| Compound | Symmetry | Case | Theory | Remark | Result |
|---|---|---|---|---|---|
| Fe2Ni2Tl | No. 166 | - | DFT-LDA | - | magnetization M 1.3 Bohr magnetons per atom |
| InFeB2O6 | No. 148 | uniaxial [11-20] strain of +1% | MACE-MPA-0 (machine-learned potential) | not the ground state; without LO-TO splitting | top zone-centre optical mode 1133 cm^-1 |